First-principles data

Crystal & Case & Theory & Remark & Result \\
\hline
B substituting for Si at the coincidence interface of Si-terminated CoSi2(111) with N-terminated WC-type TaN(0001) & one solute atom per 0.86 nm², matched at 7:12 surface cells, rotated by 10.9°, TaN strained by -2.2% and -2.2% & r²SCAN & not checked against measurements; an idealized interface, with no sites tried inside the TaN; a lower structure may exist; the clean interface may be only metastable; the conductor would break within itself first; the fracture surfaces are metastable & E$_{seg}$^FS, substitutional solute from bulk CoSi$_{2}$ to the CoSi$_{2}$ fracture surface (negative = bound) -0.75 eV \\
Cl_Si at the CoSi$_{2}$(111)/Ti(0001) coincidence interface (Si-terminated CoSi$_{2}$) & A = 0.86 nm² per solute, coincidence lattice of 7:12 surface meshes, azimuthal rotation 10.9°, Ti strained by -2.2% and -2.2% & r²SCAN & not checked against measurements; an idealized interface, with no sites tried inside the Ti; the partner has distorted; the fracture surfaces are metastable; the host has moments that may be an artifact; the interface was relaxed in a higher electronic state; the conductor would break within itself first & E$_{seg}$^FS, substitutional solute from bulk CoSi$_{2}$ to the CoSi$_{2}$ fracture surface (negative = bound) -3.62 eV \\
Cl_Si at the CoSi$_{2}$(111)/Ru(0001) coincidence interface (Si-terminated CoSi$_{2}$) & A = 0.86 nm² per solute, coincidence lattice of 7:13 surface meshes, azimuthal rotation 5.2°, Ru strained by 2% and 2% & r²SCAN & not checked against measurements; an idealized interface, with no sites tried inside the Ru; the conductor would break within itself first & free-surface segregation energy from a substitutional site in bulk CoSi2 (negative if bound) (solute on the Ru fracture surface) -3.96 eV \\
Si substituting for Co at the coincidence interface of Si-terminated CoSi2(111) with bcc Ta(110) & 1 antisite per 1.22 nm², 5:8 surface-cell coincidence, twist 24.7°, Ta strain 0.5% and -1.5% & r²SCAN & not checked against measurements; an idealized interface, with no sites tried inside the Ta; the conductor would break within itself first & free-surface segregation energy from a substitutional site in bulk CoSi2 (negative if bound) (antisite atom on the Ta fracture surface) -1.07 eV \\